c-silicon, complex of the H interstitial and Pd at a substitutional site, charge 0, spin 1/2, about C1 symmetry, nucleus: Si with 4 Si at 2.35 to 2.37 Å, 5.89 Å from the atom with the most spin
functional: DFT-HSE06
spin density integrated over the atom's Voronoi cell: 0.027 electrons
net s-electron spin within the atom's projector augmented-wave sphere: 0.002 electrons
site-projected net spin of p character (PAW sphere): 0.010 electrons
integrated d spin density inside the atomic PAW sphere: 0.001 electrons